DFT results

formula; space group; theory; result
HfPd2Pt; P4/mmm; DFT (r2SCAN); "minimum hafnium–platinum bond distance d_min 2.81 angstrom; shortest Pd–Pd distance 2.81 angstrom"
PdC10N2H8Br2Cl2; No. 2; r2SCAN+rVV10; "minimum hydrogen–carbon bond distance d_min 1.08 angstrom; minimum nitrogen–carbon bond distance d_min 1.34 angstrom; shortest C–C distance 1.38 angstrom; minimum carbon–bromine bond distance d_min 1.88 angstrom; minimum nitrogen–palladium bond distance d_min 2.02 angstrom; minimum palladium–chlorine bond distance d_min 2.31 angstrom"
ZnCuSr6; No. 38; DFT (r2SCAN); "minimum copper–zinc bond distance d_min 2.43 angstrom; minimum strontium–copper bond distance d_min 3.16 angstrom; minimum strontium–zinc bond distance d_min 3.22 angstrom; shortest Sr–Sr distance 4.12 angstrom"
La(HSO4)3; P63; DFT (r2SCAN); "minimum hydrogen–oxygen bond distance d_min 0.98 angstrom; minimum sulfur–oxygen bond distance d_min 1.45 angstrom; minimum lanthanum–oxygen bond distance d_min 2.49 angstrom"
Pu3Cr2N6; No. 139; DFT (r2SCAN); "minimum chromium–nitrogen bond distance d_min 1.84 angstrom; minimum plutonium–nitrogen bond distance d_min 2.22 angstrom"
Sb3SeCl7; No. 8; r2SCAN+rVV10; "minimum antimony–chlorine bond distance d_min 2.40 angstrom; minimum antimony–selenium bond distance d_min 2.64 angstrom"
Ba3Nb2O7; Cmmm; r2SCAN+rVV10; "minimum niobium–oxygen bond distance d_min 2.01 angstrom; minimum barium–oxygen bond distance d_min 2.79 angstrom"
Pd2RhSb4; No. 12; DFT (r2SCAN); "minimum palladium–antimony bond distance d_min 2.66 angstrom; minimum rhodium–antimony bond distance d_min 2.66 angstrom"
La2CoPdO6; R-3; r2SCAN+U; "minimum palladium–oxygen bond distance d_min 2.01 angstrom; minimum cobalt–oxygen bond distance d_min 2.04 angstrom; minimum lanthanum–oxygen bond distance d_min 2.38 angstrom"
InRa2O3Cl; No. 129; DFT (r2SCAN); "minimum indium–oxygen bond distance d_min 2.09 angstrom; minimum radium–oxygen bond distance d_min 2.69 angstrom; minimum radium–chlorine bond distance d_min 3.25 angstrom"
SnTi2Y; No. 63; DFT (r2SCAN); "shortest Ti–Ti distance 2.83 angstrom; minimum titanium–tin bond distance d_min 2.97 angstrom; minimum yttrium–tin bond distance d_min 3.08 angstrom"
Co10MnB3; No. 225; DFT (r2SCAN); "minimum cobalt–boron bond distance d_min 2.03 angstrom; minimum manganese–cobalt bond distance d_min 2.37 angstrom"